HSE06 predicts that O5 P1 W1 (Pna21) has a calculated min. direct gap of 0.83 eV.
r2SCAN gives radium carbonate (RaCO3) (Pnma) a density of states effective mass for electrons of 0.95 mₑ, an effective density of states for electrons at T = 300 K of 2.3e+19 per cm³, a gap to the next-higher conduction band of 0.05 eV, a mh* of 3.8 mₑ, a hole density-of-states effective mass of 5.0 mₑ and an effective density of states at the valence band edge at 300 K of 2.8e+20 per cm³.
r2SCAN gives Ni2 Pt1 Se4 (Fd-3m) a mean net atomic charge of Ni from Bader analysis of 0.48 e, a mean net atomic charge of Pt from Bader analysis of -0.07 e and a mean net atomic charge of Se from Bader analysis of -0.22 e.
r2SCAN predicts that Ca2Au3In4Si2 (Cmmm) has an incompressibility of 74 GPa.
r2SCAN predicts that Lu3 Nb1 O7 (P-1) has an elastic constant C24 of 6.7 GPa, an elastic constant C25 of 2.1 GPa, an elastic constant C26 of 23.8 GPa, an elastic constant C34 of 23.7 GPa, an elastic constant C35 of -25.2 GPa and an elastic constant C36 of 14.4 GPa.
r2SCAN shifted to the HSE06 gap predicts that KCuF3 (P4/mbm) has a static refractive index n(0) of 1.65, a high-frequency dielectric constant ε∞ of 2.71, an index of refraction at 589 nm of 1.69, an optical birefringence (λ → ∞) of 0.028, a Δn at 589 nm of 0.045 and an Abbe no. of 17.
r2SCAN predicts that Ni2 Sc4 Zn5 (P2/m) has a spectral reflectance R(λ) at 450 nm of 49 %, a spectral reflectance R(λ) at 550 nm of 52 %, a spectral reflectance R(λ) at 633 nm of 61 % and a spectral reflectance R(λ) at 650 nm of 61 %.
r2SCAN+rVV10 predicts that Bi3 Ge1 S6 (Cmc21) has a Drude plasma frequency of 1.81 eV, a Fermi velocity vF (rms) of 2.72 ×10⁵ m/s, a ρ0λ product of 44.5 ×10⁻¹⁶ Ω m², an ωp,min of 1.53 eV, a maximum plasma frequency of 1.95 eV and a ρλ product along the best axis of 40.4 ×10⁻¹⁶ Ω m².
r2SCAN predicts that Ca1 La1 S4 Y2 (P2/m) has a spectral reflectance R(λ) at 450 nm of 11 %, a spectral reflectance R(λ) at 550 nm of 38 %, a spectral reflectance R(λ) at 633 nm of 61 % and a spectral reflectance R(λ) at 650 nm of 66 %.
r2SCAN shifted to the HSE06 gap gives Cs1 F7 Rb2 Si1 (P4/mbm) a direct absorption edge (α = 1 μm⁻¹) of 8.17 eV, a calculated energy difference ΔE (absorption onset minus band gap) of 0.38 eV, a direct absorption edge (α = 10 μm⁻¹) of 10.10 eV, a direct absorption coefficient at 589 nm of 0.00 per μm and an ideal PCE at 0.5 μm absorber thickness (direct transitions only) of 0.0 %.
r2SCAN+rVV10 predicts that Rb4Ag3Cl10 (I4/mmm) has a nearest-neighbour Ag–Cl distance of 2.51 Å and a nearest-neighbour Rb–Cl distance of 3.23 Å.
r2SCAN+rVV10 gives C7H11Cl4N2Sb (C2/c) an elastic constant C11 of 24.8 GPa, an elastic constant C12 of 13.2 GPa, an elastic constant C13 of 6.4 GPa, an elastic constant C22 of 40.1 GPa, an elastic constant C23 of 7.8 GPa and an elastic constant C33 of 22.0 GPa.
r2SCAN+rVV10 gives sodium hexahydroxostannate(IV) (Na2Sn(OH)6) (R-3) an average atomic basin volume of sodium from Bader analysis of 8.0 Å³, an average atomic basin volume of tin from Bader analysis of 10.0 Å³, an average atomic basin volume of oxygen from Bader analysis of 16.4 Å³ and an average atomic basin volume of hydrogen from Bader analysis of 2.4 Å³.
r2SCAN+U predicts that Ce1 Mo2 O8 Tl1 (P-3m1) has an E above hull of 44 meV/atom and a density of 4.47 g/cm3.
r2SCAN gives lanthanum aluminum germanide (LaAlGe) (I41md) an unscreened intraband plasma energy of 1.52 eV, a minimum Drude plasma frequency over polarization directions of 1.30 eV, a position of the lowest plasmon resonance of 14.06 eV, a solar absorptance of an opaque sample of 47 %, a visible light transmittance of a 10 nm film of 32 % and a width of the hyperbolic frequency range of 0.00 eV.
r2SCAN gives Na1 P1 Zn1 (P4/nmm) a r2SCAN band gap before spin-orbit correction of 1.21 eV.